LAK on r²SCAN geometries run on InGaZnO4 in a low-density amorphous state at 4.75 g/cm³, In atom (neighbours O at 2.05, 2.06, 2.07 and 2.11 Å; nearest metal Ga at 2.89 Å; 2.97 Å from the defect) at an O vacancy (charge +2; the missing O was bonded to 2 In and 2 Zn; nearest metals Zn at 1.9 Å, Zn at 2.3 Å, In at 2.3 Å, In at 3.0 Å and Zn at 3.3 Å) (remark: such values missed their lab check, which had only other elements; a learned potential made the glass; the structure isn't a minimum in HSE06; includes a lasting rearrangement of the glass) finished: nuclear quadrupole interaction constant C_Q(¹¹⁵In) = 317 MHz, EFG asymmetry parameter η = 0.84